DFT-LDA gives the (010) surface of orthorhombic ordered Ta0.5Nb0.5N (space group No. 44) (8.6 Å thick film) a nearest-neighbor distance averaged over all atoms of 2.094 Å, a vertical distance between the film's topmost and bottommost nuclei of 7.022 Å and a shortest interatomic distance of 1.964 Å. GGA-PBEsol gives the (010) surface of monoclinic HfO2 (space group No. 14) (7.8 Å thick film) a nearest-neighbor distance averaged over all atoms of 2.014 Å, a vertical distance between the film's topmost and bottommost nuclei of 6.756 Å and a shortest interatomic distance of 1.921 Å. GGA-PBE gives the (100) surface of tetragonal Ga2AlAs3 (space group No. 119) (6.1 Å thick film) a nearest-neighbor distance averaged over all atoms of 2.481 Å, a vertical distance between the film's topmost and bottommost nuclei of 4.564 Å and a shortest interatomic distance of 2.457 Å. DFT-LDA gives a (10-10) film of SnCu (about 11 Å thick, with Al for the outermost Sn) a nearest-neighbor distance averaged over all atoms of 2.497 Å, a thickness between the outermost atoms of 7.999 Å and a nearest-neighbor distance between a substituted site and the rest of the film of 2.429 Å. GGA-PBE gives the (100) surface of monoclinic InCu3O2 (space group No. 3) (4.6 Å thick film) a nearest-neighbor distance averaged over all atoms of 1.922 Å, a vertical distance between the film's topmost and bottommost nuclei of 3.022 Å and a shortest interatomic distance of 1.825 Å. GGA-PBEsol predicts that the (010) surface of orthorhombic MgAgN (space group No. 62) (5.4 Å thick film) has a nearest-neighbor distance averaged over all atoms of 2.157 Å, a vertical distance between the film's topmost and bottommost nuclei of 3.625 Å and a shortest interatomic distance of 2.101 Å. rev-vdW-DF2 predicts that an atomically thin sheet of orthorhombic ordered Sn0.5Ge0.5Se (space group No. 26) (1 layer thick) has a nearest-neighbor distance averaged over all atoms of 2.625 Å, a thickness between the outermost atoms of 2.702 Å, a unit-cell parameter a of 4.094 Å and a lattice parameter b of 4.380 Å. GGA-PBE predicts that the (11-20) surface of trigonal LuYO3 (space group No. 156) (7.2 Å thick film) has a nearest-neighbor distance averaged over all atoms of 2.139 Å, a vertical distance between the film's topmost and bottommost nuclei of 5.758 Å and a shortest interatomic distance of 2.067 Å. GGA-PBE predicts that the (10-10) surface of hexagonal close-packed Ru (14.1 Å thick film) has a nearest-neighbor distance averaged over all atoms of 2.640 Å, a vertical distance between the film's topmost and bottommost nuclei of 12.35 Å and a shortest interatomic distance of 2.615 Å. GGA-PBEsol gives the (100) surface of monoclinic TiMoGeSi3 (space group No. 5) (8.3 Å thick film) a nearest-neighbor distance averaged over all atoms of 2.516 Å, a vertical distance between the film's topmost and bottommost nuclei of 6.568 Å and a shortest interatomic distance of 2.457 Å. GGA-PBE predicts that the (10-10) surface of wurtzite GaP (10.1 Å thick film) has a nearest-neighbor distance averaged over all atoms of 2.341 Å, a vertical distance between the film's topmost and bottommost nuclei of 8.293 Å and a shortest interatomic distance of 2.275 Å. GGA-PBEsol gives an atomically thin sheet of Hf4P2SeS3Cl2 a nearest-neighbor distance averaged over all atoms of 2.530 Å, a thickness between the outermost atoms of 3.161 Å, a unit-cell parameter a of 7.276 Å, a lattice parameter b of 12.65 Å, an average distance from S to its 3 nearest neighbors of 2.533 Å and an average distance from Se to its 3 nearest neighbors of 2.624 Å. GGA-PBEsol predicts that the (001) surface of C54 TiSi2 (8.5 Å thick film) has a nearest-neighbor distance averaged over all atoms of 2.498 Å, a vertical distance between the film's topmost and bottommost nuclei of 6.383 Å and a shortest interatomic distance of 2.473 Å. GGA-PBEsol predicts that the (100) surface of tetragonal In3P2Sb (space group No. 119) (4.3 Å thick film) has a nearest-neighbor distance averaged over all atoms of 2.533 Å, a vertical distance between the film's topmost and bottommost nuclei of 4.736 Å and a shortest interatomic distance of 2.472 Å. GGA-PBEsol predicts that the (001) surface of monoclinic TiAl (space group No. 12) (17.3 Å thick film) has a nearest-neighbor distance averaged over all atoms of 2.721 Å, a vertical distance between the film's topmost and bottommost nuclei of 15.05 Å and a shortest interatomic distance of 2.704 Å. GGA-PBEsol predicts that the (010) surface of orthorhombic TaNb2N3 (space group No. 38) (8.8 Å thick film) has a nearest-neighbor distance averaged over all atoms of 2.141 Å, a vertical distance between the film's topmost and bottommost nuclei of 7.182 Å and a shortest interatomic distance of 2.037 Å. GGA-PBE gives the (001) surface of geversite (PtSb2) (9.8 Å thick film) a nearest-neighbor distance averaged over all atoms of 2.649 Å, a vertical distance between the film's topmost and bottommost nuclei of 7.992 Å and a shortest interatomic distance of 2.638 Å. r²SCAN gives the (11-20) surface of rhombohedral ScInO3 (space group No. 161) (5.4 Å thick film) a nearest-neighbor distance averaged over all atoms of 2.038 Å, a vertical distance between the film's topmost and bottommost nuclei of 4.571 Å and a shortest interatomic distance of 1.915 Å. GGA-PBE gives the (10-10) surface of trigonal IrTe2 (space group No. 164) (13.6 Å thick film) a nearest-neighbor distance averaged over all atoms of 2.621 Å, a vertical distance between the film's topmost and bottommost nuclei of 12.03 Å and a shortest interatomic distance of 2.577 Å. r²SCAN gives the (111) surface of antifluorite K2S (12.7 Å thick film) a nearest-neighbor distance averaged over all atoms of 3.203 Å, a vertical distance between the film's topmost and bottommost nuclei of 10.67 Å and a shortest interatomic distance of 3.198 Å. GGA-PBE gives the (110) surface of CsCl-type SiCo (13.8 Å thick film) a nearest-neighbor distance averaged over all atoms of 2.356 Å, a vertical distance between the film's topmost and bottommost nuclei of 11.99 Å and a shortest interatomic distance of 2.288 Å. GGA-PBEsol gives the (110) surface of tetragonal ordered Ge0.5Si0.5O2 (space group No. 109) (4.3 Å thick film) a nearest-neighbor distance averaged over all atoms of 1.743 Å, a vertical distance between the film's topmost and bottommost nuclei of 4.014 Å and a shortest interatomic distance of 1.706 Å. GGA-PBEsol gives a (100)-oriented slab of GeSiN2O (~10 Å thick, indexed on the ordered crystal's axes, outermost N replaced by Sb) a nearest-neighbor distance averaged over all atoms of 1.812 Å, a thickness between the outermost atoms of 10.29 Å and a nearest-neighbor distance between a substituted site and the rest of the film of 2.519 Å. GGA-PBE gives the (110) surface of orthorhombic MoB4 (space group No. 71) (10.2 Å thick film) a nearest-neighbor distance averaged over all atoms of 1.833 Å, a vertical distance between the film's topmost and bottommost nuclei of 8.223 Å and a shortest interatomic distance of 1.677 Å.